DFT results

formula  symmetry  system  method  mean NN distance [Å]  z_max − z_min of the slab's atomic positions [Å]  minimum distance between any two atoms [Å]
Ti₅Ru₄Pd  P4/mmm, #123  (110) surface plane, 8.7 Å thick film  r²SCAN  2.559  6.731  2.430